{"compound": "Mn₃GaN", "space_group": "Pm3̄m, cubic", "method": "r²SCAN", "reflectance (450 nm) [%]": 44, "reflectance (550 nm) [%]": 43, "reflectance (633 nm) [%]": 47, "reflectance (650 nm) [%]": 47}
{"compound": "SrAgAu₄", "space_group": "F4̄3m, cubic", "method": "r²SCAN", "reflectance (450 nm) [%]": 58, "reflectance (550 nm) [%]": 53, "reflectance (633 nm) [%]": 66, "reflectance (650 nm) [%]": 68}
{"compound": "Ta₃W₂", "space_group": "I4/mmm, tetragonal", "method": "r²SCAN", "reflectance (450 nm) [%]": 50, "reflectance (550 nm) [%]": 53, "reflectance (633 nm) [%]": 53, "reflectance (650 nm) [%]": 53}
{"compound": "Hf₂Pt₃Zn₂", "space_group": "C2/m, monoclinic", "method": "r²SCAN", "reflectance (450 nm) [%]": 41, "reflectance (550 nm) [%]": 50, "reflectance (633 nm) [%]": 52, "reflectance (650 nm) [%]": 52}
{"compound": "Y₂ZnGa₃", "space_group": "Fmmm, orthorhombic", "method": "r²SCAN", "reflectance (450 nm) [%]": 49, "reflectance (550 nm) [%]": 44, "reflectance (633 nm) [%]": 45, "reflectance (650 nm) [%]": 47}
{"compound": "Sb₃Te₂Se₂", "space_group": "C2/m, monoclinic", "method": "r2SCAN+rVV10", "reflectance (450 nm) [%]": 63, "reflectance (550 nm) [%]": 61, "reflectance (633 nm) [%]": 63, "reflectance (650 nm) [%]": 63}
{"compound": "Sc₆Bi₅Te", "space_group": "C2/m, monoclinic", "method": "r2SCAN+rVV10", "reflectance (450 nm) [%]": 46, "reflectance (550 nm) [%]": 44, "reflectance (633 nm) [%]": 45, "reflectance (650 nm) [%]": 44}
{"compound": "Sr₃Pd₇In₂", "space_group": "R3̄m, rhombohedral", "method": "r²SCAN", "reflectance (450 nm) [%]": 51, "reflectance (550 nm) [%]": 57, "reflectance (633 nm) [%]": 58, "reflectance (650 nm) [%]": 58}
{"compound": "NbMoSi", "space_group": "Pnma, orthorhombic", "method": "r²SCAN", "reflectance (450 nm) [%]": 52, "reflectance (550 nm) [%]": 54, "reflectance (633 nm) [%]": 53, "reflectance (650 nm) [%]": 53}
{"compound": "GdRh₅", "space_group": "P6/mmm, hexagonal", "method": "r²SCAN", "reflectance (450 nm) [%]": 64, "reflectance (550 nm) [%]": 65, "reflectance (633 nm) [%]": 68, "reflectance (650 nm) [%]": 69}
{"compound": "YbAuBi", "space_group": "P63mc", "method": "r2SCAN+rVV10", "reflectance (450 nm) [%]": 55, "reflectance (550 nm) [%]": 50, "reflectance (633 nm) [%]": 46, "reflectance (650 nm) [%]": 46}
{"compound": "Ti3WIr2", "space_group": "Cmmm", "method": "r²SCAN", "reflectance (450 nm) [%]": 58, "reflectance (550 nm) [%]": 64, "reflectance (633 nm) [%]": 64, "reflectance (650 nm) [%]": 63}
{"compound": "La2RhAuCd4", "space_group": "Amm2", "method": "r²SCAN", "reflectance (450 nm) [%]": 56, "reflectance (550 nm) [%]": 56, "reflectance (633 nm) [%]": 52, "reflectance (650 nm) [%]": 50}
{"compound": "La₃Ni₂Rh₂Si₄", "space_group": "Immm, orthorhombic", "method": "r²SCAN", "reflectance (450 nm) [%]": 46, "reflectance (550 nm) [%]": 42, "reflectance (633 nm) [%]": 50, "reflectance (650 nm) [%]": 50}
{"compound": "Ba₂Sn₃Ge", "space_group": "Pmm2, orthorhombic", "method": "r²SCAN", "reflectance (450 nm) [%]": 44, "reflectance (550 nm) [%]": 43, "reflectance (633 nm) [%]": 41, "reflectance (650 nm) [%]": 41}
{"compound": "V₇W₆", "space_group": "R3̄m, rhombohedral", "method": "r²SCAN", "reflectance (450 nm) [%]": 58, "reflectance (550 nm) [%]": 59, "reflectance (633 nm) [%]": 58, "reflectance (650 nm) [%]": 58}
{"compound": "ScPt", "space_group": "Pnma", "method": "r²SCAN", "reflectance (450 nm) [%]": 47, "reflectance (550 nm) [%]": 50, "reflectance (633 nm) [%]": 46, "reflectance (650 nm) [%]": 46}
{"compound": "BaIrAl2", "space_group": "R3m", "method": "r²SCAN", "reflectance (450 nm) [%]": 48, "reflectance (550 nm) [%]": 53, "reflectance (633 nm) [%]": 60, "reflectance (650 nm) [%]": 61}
{"compound": "Ba₇BiSb₂O₂", "space_group": "I4/mmm, tetragonal", "method": "r2SCAN+rVV10", "reflectance (450 nm) [%]": 31, "reflectance (550 nm) [%]": 32, "reflectance (633 nm) [%]": 28, "reflectance (650 nm) [%]": 27}
{"compound": "SmMgPd", "space_group": "P6̄2m, hexagonal", "method": "r²SCAN", "reflectance (450 nm) [%]": 46, "reflectance (550 nm) [%]": 62, "reflectance (633 nm) [%]": 62, "reflectance (650 nm) [%]": 63}
{"compound": "RhGaSn₃", "space_group": "C2/m, monoclinic", "method": "r²SCAN", "reflectance (450 nm) [%]": 64, "reflectance (550 nm) [%]": 66, "reflectance (633 nm) [%]": 63, "reflectance (650 nm) [%]": 63}
{"compound": "Sc₆CoGa₂", "space_group": "P6̄2m, hexagonal", "method": "r²SCAN", "reflectance (450 nm) [%]": 44, "reflectance (550 nm) [%]": 46, "reflectance (633 nm) [%]": 50, "reflectance (650 nm) [%]": 50}
{"compound": "Y₄GePTe₂", "space_group": "P2/m, monoclinic", "method": "r2SCAN+rVV10", "reflectance (450 nm) [%]": 32, "reflectance (550 nm) [%]": 32, "reflectance (633 nm) [%]": 35, "reflectance (650 nm) [%]": 35}
{"compound": "Sr2Pt7AlAs3", "space_group": "I-4m2", "method": "r²SCAN", "reflectance (450 nm) [%]": 45, "reflectance (550 nm) [%]": 52, "reflectance (633 nm) [%]": 53, "reflectance (650 nm) [%]": 53}
{"compound": "Mg₃ZrPd₄", "space_group": "P4/mmm, tetragonal", "method": "r²SCAN", "reflectance (450 nm) [%]": 51, "reflectance (550 nm) [%]": 57, "reflectance (633 nm) [%]": 64, "reflectance (650 nm) [%]": 66}
{"compound": "Ti₂CrGa", "space_group": "P4/mmm, tetragonal", "method": "r²SCAN", "reflectance (450 nm) [%]": 58, "reflectance (550 nm) [%]": 53, "reflectance (633 nm) [%]": 51, "reflectance (650 nm) [%]": 51}
{"compound": "Sc2Ni", "space_group": "P-62m", "method": "r²SCAN", "reflectance (450 nm) [%]": 47, "reflectance (550 nm) [%]": 44, "reflectance (633 nm) [%]": 46, "reflectance (650 nm) [%]": 46}
{"compound": "V₄W₂Al₃", "space_group": "P1̄, triclinic", "method": "r²SCAN", "reflectance (450 nm) [%]": 53, "reflectance (550 nm) [%]": 54, "reflectance (633 nm) [%]": 55, "reflectance (650 nm) [%]": 55}
{"compound": "Sc₆Ni₂Al", "space_group": "Immm, orthorhombic", "method": "r²SCAN", "reflectance (450 nm) [%]": 50, "reflectance (550 nm) [%]": 53, "reflectance (633 nm) [%]": 56, "reflectance (650 nm) [%]": 56}
{"compound": "Rb₃Ag₂MgBr₉", "space_group": "P3̄m1, trigonal", "method": "r2SCAN+rVV10", "reflectance (450 nm) [%]": 2, "reflectance (550 nm) [%]": 5, "reflectance (633 nm) [%]": 9, "reflectance (650 nm) [%]": 8}
{"compound": "BaBr3", "space_group": "P21/m", "method": "r2SCAN+rVV10", "reflectance (450 nm) [%]": 35, "reflectance (550 nm) [%]": 37, "reflectance (633 nm) [%]": 38, "reflectance (650 nm) [%]": 38}
{"compound": "Ca₃Pt₃CuAs₄", "space_group": "Pmmm, orthorhombic", "method": "r²SCAN", "reflectance (450 nm) [%]": 41, "reflectance (550 nm) [%]": 40, "reflectance (633 nm) [%]": 39, "reflectance (650 nm) [%]": 39}